Crystal  Case  Method  Remark  Zinc-67 quadrupolar coupling C_Q [MHz]
a-InGaZnO4 at a low density of 5.53 g/cm³  Zn atom (bonded to 4 O at 1.89 to 2.02 Å), pristine, quenched model 8  LAK on r²SCAN geometries  such values missed their lab check; a learned potential made the glass  -21.0